Computed values

amorphous In-Ga-Zn-O (In:Ga:Zn = 1:1:2), Ga atom (bonded to 4 O at 1.82 to 1.90 Å), defect-free, quenched sample 8; LAK on r2SCAN geometries (remark: such values missed their lab check; a learned potential made the glass); NQCC C_Q for Ga-71 10.4 MHz